In4GaAs5 (R3m), (11-20) surface, 8.5 Å film | HSE | calculated smallest valence-to-conduction band gap at the same k-point: 1.532 eV [measured: Ga0.2In0.8As (alloy, F-43m): band gap 0.51 eV (film, 300 K, direct, epitaxial single crystal on (100) GaAs, n = 1e17 to 1e18 cm-3, electroreflectance)]
hexagonal ScInAl (11-20) surface (P-6m2, No. 187), 13.9 Å film | PET-OMat-S (machine-learned potential) | specific surface energy: 0.80 J m-2
HfTiV2Se8, neutral antisite Hf on the vanadium sublattice in a sheet, 36-atom cell | HSE | N(E) within ~0.4 eV of EF: 0.176 states/eV per atom
WRu2 (I41/amd), (001) surface, 17.6 Å film | r²SCAN | N(E) within ~0.2 eV of EF: 0.784 states/eV per atom
tetragonal BaSrCa2Sb2O (I4mm, No. 107) | GGA-PBEsol | volume per atom: 28.2 Å3/atom
Au2GaTe3 (Cc) | HSE (remark: doubtful: it includes the strain energy of another functional's geometry) | ΔEf: -0.21 eV atom⁻¹
Ga2SbS4 (I4/m) | rev-vdW-DF2 | N(E) within ~0.2 eV of EF: 0.642 states/eV per atom
beta′-Mg9Si5, substitutional Bi on the Mg site (11-fold site), 1 in 18 | PET-OMat-S (machine-learned potential) | substitution energy E_sub: 1.04 eV
cubic Ti2CoCu (110) surface (Fm-3m, No. 225), 6.3 Å film | vdW-DF3-opt2 (remark: doubtful: it includes the strain energy of another functional's geometry) | specific surface energy: 1.95 J m-2
Hf4NiSi (P4/mcc), neutral Hf vacancy, 24-atom cell, from the pure elements | HSE (remark: doubtful: it includes the strain energy of another functional's geometry) | ΔEf: 3.25 eV
tetragonal Li2InGaS4 (I-4, No. 82), substitutional Ge on the In site, 1 in 4 | PET-OMat-S+D3(BJ) (machine-learned potential) | substitution energy E_sub: 1.16 eV
CoPdNi2 (P3m1) | GGA-PBEsol | vL (polycrystal): 5.732 km/s | isotropic aggregate VS: 2.883 km/s | θD^el: 424.5 K
tetragonal LaZnPO (101) surface (P4/nmm, No. 129), 10.9 Å film | HSEsol+SOC | ionization potential (IP): 3.16 eV
Mg2Sc3Zr (P4/mmm) | r²SCAN (remark: doubtful) | lattice constant c: 13.24 Å
Zr3NbC4 (Cmmm), Mn substituting for Zr (site 1 of 2), 1 in 12 | BEEF-vdW | N(E) within ~0.4 eV of EF: 0.289 states/eV per atom | spin polarization near the Fermi level: 7.07 % | M_tot per cell: 2.96 μB | highest spin moment of any atom: 2.964 μB
tetragonal W5GeSi9 (I4mm, No. 107), substitutional Ti on the W site (site 3 of 5), 20% Ti | GGA-PBEsol | N(E) within ~0.4 eV of EF: 0.218 states/eV per atom
triclinic Sn2Ge2RuP4 (P1, No. 1) | WC (remark: doubtful: it includes the strain energy of another functional's geometry) | ΔEf: -0.19 eV atom⁻¹
rhombohedral In2CdGa5Se6S2 (R3m, No. 160), close pair | SCAN+rVV10 | calculated largest gap near EF: 0.850 eV | calculated energy gap between occupied and unoccupied states: 0.850 eV
monoclinic Be2Si2AsP3 (Pm, No. 6) | HSE | average electron effective mass: 0.34 m_e
hexagonal Ta3CrSe8 (P-6m2, No. 187), substitutional Sb on the Ta site (site 2 of 2), 1 in 9 | HSE (remark: not the ground state; doubtful) | M_tot per cell: 12.9 μB
monoclinic CoNiTe4 (C2/m, No. 12) | PBEsol+DMFT | maximum long-time d-shell magnetic moment in the paramagnetic phase: 0.068 μB | max. instantaneous d moment: 1.314 μB | effective mass enhancement: 1.129
tetragonal Cs2FeH4 (I4/mmm, No. 139) | LDA | volume per atom: 21.4 Å3/atom
TaPt2 (I4/mmm) | r²SCAN | ΔEf: -0.81 eV atom⁻¹
tetragonal ScBi7O4S8 (I4mm, No. 107) | HSE06+D3(BJ) | calculated energy gap: 1.15 eV